DFT results

Compound  System  Theory  Result
reactant complex of the gas-phase ligand exchange Ni(CH2CHCH2)Cp + AlH(CH3)2 → NiHCp + Al(CH2CHCH2)(CH3)2  in the singlet electronic state  ωB97X-D3(BJ)  S$_{rel}$ (298 K, 1 bar, separated reactants as zero) -182.4 J/(mol K); r(Ni–Al) for the extra bond linking the two reactants 2.55 angstrom; Ni-Al Mayer bond order (extra bond between the reactants) 0.26; r(C–Al) for the extra bond linking the two reactants 2.13 angstrom; C-Al Mayer bond order (extra bond between the reactants) 0.55; Hirshfeld charge of the first reactant fragment 0.10 e
SiCl$_{3}$(CH$_{2}$CH$_{2}$CH$_{3}$)···Si(OCH$_{3}$)(OSiH$_{3}$)$_{3}$ pre-reactive complex leading to Si(OSiH$_{3}$)$_{3}$(OSiCl$_{2}$(CH$_{2}$CH$_{2}$CH$_{3}$)) + CH$_{3}$Cl in the gas phase  singlet; second reactant: a molecular model of a methoxy group; surface modeled: silica  ωB97X-D3(BJ)  S$_{rel}$ (298 K, 1 bar, separated reactants as zero) -191.5 J/(mol K); Hirshfeld charge of the first reactant fragment 0.06 e
reactant complex of the gas-phase abstraction Mo(N(CH3)2)4 + H → Mo(CH3NCH2)(N(CH3)2)3 + H2  doublet state  ωB97X-D3(BJ)  S$_{rel}$ (298 K, 1 bar, separated reactants as zero) -98.8 J/(mol K); r(Mo–H) for the extra bond linking the two reactants 1.69 angstrom; Mo-H Mayer bond order (extra bond between the reactants) 0.93; Hirshfeld charge of the first reactant fragment 0.12 e; net unpaired spin population on the atoms from the first reactant 0.99
ligand-exchange intermediate for TiBr$_{4}$(g) + AlH(CH$_{3}$)$_{2}$(g) → TiHBr$_{3}$(g) + Al(CH$_{3}$)$_{2}$Br(g)  singlet state, old and new bonds both present  ωB97X-D3(BJ)  S$_{rel}$ (298 K, 1 bar, separated reactants as zero) -156.1 J/(mol K); r(Ti–Al) for the extra bond linking the two reactants 3.05 angstrom; Ti-Al Mayer bond order (extra bond between the reactants) 0.21; Hirshfeld charge of the first reactant fragment 0.02 e
product complex of the gas-phase reaction Al(CH3CH(CH3)O)(CH3)2 + Si(OH)(CH3)(OSiH3)2 → Al(OSi(CH3)(OSiH3)2)(CH3)2 + CH3CH(CH3)OH  singlet; second reactant: a molecular model of a silanol beside a methyl; surface modeled: a low-k organosilicate  ωB97X-D3(BJ)  S$_{rel}$ (298 K, 1 bar, separated reactants as zero) -231.6 J/(mol K); Hirshfeld charge of the first reactant fragment 0.12 e
precursor complex in the gas-phase ligand metathesis of RhF6 with AlCl3 giving RhClF5 and AlCl2F  quartet  ωB97X-D3(BJ)  S$_{rel}$ (298 K, 1 bar, separated reactants as zero) -142.6 J/(mol K); r(F–Al) for the extra bond linking the two reactants 1.87 angstrom; F-Al Mayer bond order (extra bond between the reactants) 0.55; Hirshfeld charge of the first reactant fragment -0.14 e; net unpaired spin population on the atoms from the first reactant 1.99
product complex (PC) for the ligand exchange SiBr$_{4}$(g) + Al(CH$_{3}$)$_{3}$(g) → SiBr$_{3}$CH$_{3}$(g) + Al(CH$_{3}$)$_{2}$Br(g)  in the singlet electronic state  ωB97X-D3(BJ)  S$_{rel}$ (298 K, 1 bar, separated reactants as zero) -155.2 J/(mol K); r(Br–Al) for the extra bond linking the two reactants 2.71 angstrom; Br-Al Mayer bond order (extra bond between the reactants) 0.32; Hirshfeld charge of the first reactant fragment -0.01 e
the reactant complex of the gas-phase silylation InCl3 + SiH2Cl2 → In(SiHCl2)Cl2 + HCl  singlet  ωB97X-D3(BJ)  S$_{rel}$ (298 K, 1 bar, separated reactants as zero) -144.3 J/(mol K); r(In–Cl) for the extra bond linking the two reactants 2.68 angstrom; In-Cl Mayer bond order (extra bond between the reactants) 0.30; Hirshfeld charge of the first reactant fragment -0.18 e